{"formula": "MgMn19O20", "sg": "C2/m, No. 12", "xc": "r²SCAN+U", "ρ_calc [g/cm3]": 5.29, "formation energy ΔEcp relative to the most competing phases [meV per atom]": 6}
{"formula": "LaScOSe2", "sg": "C2/m", "xc": "r²SCAN+rVV10", "atomic volume [Å³ per atom]": 21}
{"formula": "CrV3CN3", "sg": "P-6m2, No. 187", "case": "spin-unpolarized", "xc": "DFT (PBE)", "ΔHf [eV/atom]": -0.8}
{"formula": "BP3N6", "sg": "P-1, No. 2", "xc": "DFT (PBE)", "ΔHf [eV/atom]": -0.4}
{"formula": "LuB2C4", "sg": "Pmma, No. 51", "xc": "r2SCAN meta-GGA", "ΔHf [eV/atom]": -0.3}
{"formula": "LiTi2Pt3As3", "sg": "Imm2", "xc": "r2SCAN meta-GGA", "calculated band-gap energy [eV]": 0.6}
{"formula": "C15 LaMg2", "sg": "Fd-3m", "xc": "r2SCAN meta-GGA", "ρ_calc [g/cm3]": 3.67, "formation energy ΔEcp relative to the most competing phases [meV per atom]": -7, "cohesive energy [eV/atom]": 2.60, "density of states at the Fermi energy [per eV per atom]": 0.74, "measured": "density = 3.677 g/cm³"}
{"formula": "MgMn2Co4Zn", "sg": "P4/mmm", "xc": "r2SCAN meta-GGA", "ρ_calc [g/cm3]": 7.38, "cohesive energy [eV/atom]": 3.48, "density of states at the Fermi energy [per eV per atom]": 0.86}